First-principles data

harmonic transition-state theory on rev-vdW-DF2 predicts that the reaction SiCl3CH3* → CH3* + SiCl3* on Si-terminated tetragonal WSi2(112) (remark: this method missed its lab check on barriers; only an estimate, as no saddle converged) has a log10(k_f/s⁻¹) at 200 °C of -7.7, a log10(k_f/s⁻¹) at 300 °C of -4.1, a log10(k_f/s⁻¹) at 400 °C of -1.6, a log10 k_b (s⁻¹ per site, unit coverages) at 300 °C of -14.2 and a log10 of the probability of reaction per surface impingement from the gas at 300 °C of -16.8.